Calculated properties

| compound | system | method | remark | (0/2+) thermodynamic transition level above the valence band edge [eV] | (0/2+) thermodynamic transition level below the conduction band edge [eV] | (2-/0) thermodynamic transition level above the valence band edge [eV] | (2-/0) thermodynamic transition level below the conduction band edge [eV] |
|---|---|---|---|---|---|---|---|
| orthorhombic Sb$_{2}$Se$_{3}$ | Y replacing Sb, on the 4c site with 6 Se neighbours at a mean 2.95 Å | r2SCAN+rVV10 with HSE06 band edges | the carriers may be the host's own; a charge may not be stable; less sure for a partly filled d or f shell | 0.27 | 1.14 | 1.29 | 0.12 |